crystal & case & functional & remark & result \\
\hline
perovskite-structured SrTiO3 & commensurately strained (111) thin film on SrMoO3, film space group Cc & r²SCAN+rVV10 & not checked against measurements; functionals give different space groups & VBM O fraction 0.98; normalised weight w_Ti at the conduction band edge 0.90; normalised weight w_O at the conduction band edge 0.06 \\
(Ba, Ta) co-doped rutile TiO2 with 1 Ba and 2 Ta on Ti sites in 16 formula units & relaxed to zero stress, lowest-energy configuration sampled, SG P1 & r²SCAN+rVV10 & not checked against measurements; the rutile cell is partly reconstructed; the rutile cell can't hold a distortion that may lower it & VBM O fraction 0.97; normalised weight w_Ti at the conduction band edge 0.92; normalised weight w_O at the conduction band edge 0.06 \\
rutile phase of TiO2 & (100) film at +2% biaxial strain, space group Pnn2 & r²SCAN+rVV10 & not checked against measurements & VBM O fraction 0.97; normalised weight w_Ti at the conduction band edge 0.96 \\
(001)-oriented TiO2/SnO2 superlattice in the rutile structure & sublayers of 2 and 2 cation planes, respectively, stress-free P-421m structure & r²SCAN+rVV10 & not checked against measurements & VBM O fraction 1; normalised weight w_Ti at the conduction band edge 0.87; normalised weight w_Sn at the conduction band edge 0.10 \\
perovskite superlattice with SrTiO3 and SrSnO3 layered parallel to the (111) plane & sublayers of 1 and 1 cation planes, respectively, stress-free P21/c structure & r²SCAN+rVV10 & not checked against measurements & VBM O fraction 0.97; normalised weight w_Ti at the conduction band edge 0.68; normalised weight w_O at the conduction band edge 0.17; normalised weight w_Sn at the conduction band edge 0.15 \\
SrTiO3 (perovskite, 8 f.u. cell, 1 Zn in place of Sr) & stress-free, space group Amm2 & r²SCAN+rVV10 & not checked against measurements & VBM O fraction 0.98; normalised weight w_Ti at the conduction band edge 0.92; normalised weight w_O at the conduction band edge 0.06 \\
perovskite-structured PbZrO3 & fully relaxed, space group R3c & r²SCAN+rVV10 & not checked against measurements & VBM O fraction 0.70; VBM Pb fraction 0.29; normalised weight w_Pb at the conduction band edge 0.64; normalised weight w_O at the conduction band edge 0.29; normalised weight w_Zr at the conduction band edge 0.07 \\
rutile TiO2 with 1 Al for Ti and 1 Cl for O in 16 formula units & lowest arrangement found, stress-free, space group Cm & r²SCAN+rVV10 & not checked against measurements; the rutile cell can't hold a distortion that may lower it & VBM O fraction 0.94; normalised weight w_Ti at the conduction band edge 0.94; normalised weight w_O at the conduction band edge 0.06 \\